r2SCAN+rVV10 run on bare Mo(110), surface Mo atom (bonded to 10 Mo, and to Mo of the adsorbate; level with the adsorbate-free surface's top heavy atom) beside reacted Mo(NtBu)2(NMe2)2 (split into C10H24MoN3 (on Mo) and C2H6N (on Mo)), coverage 0.65 per nm² (remark: other products may be lower) finished: shortest Mo–Mo bond = 2.66 Å, d_max(Mo–Mo) = 3.26 Å, Mo–Mo bond length to the adsorbate = 2.51 Å